{"compound": "β-Si3N4", "system": "C incorporated on the Si sublattice paired with C incorporated on the Si sublattice, net spin moment: 1 μB for charge +1, 0 μB for charge 0, metastable defect configuration for charge +1", "method": "DD-r2SCAN", "remark": "the pair isn't bound at some charges; such values missed their lab check", "E_em^vert (e⁻ capture, initial q = +1) [eV]": 4.65, "vertical optical transition energy for electron ionization at q = 0 [eV]": 6.53, "vertical transition energy for radiative hole capture, initial charge state 0 [eV]": 0.42, "optical ionization energy (vertical) for hole detrapping from charge +1 [eV]": 2.30}
{"compound": "4H-SiC", "space_group": "P63mc", "system": "vacancy of Si next to interstitial O, on the hexagonal site of Si, net spin 1 μB at charge +1 and 0 μB at charge 0", "method": "r²SCAN", "remark": "the same atoms are lower as another defect; the spin is unsure; may be a broken-symmetry spin state; such energies were too low in their lab check", "E_em^vert (e⁻ capture, initial q = +1) [eV]": 1.47, "optical ionization energy (vertical) for hole detrapping from charge +1 [eV]": 1.13}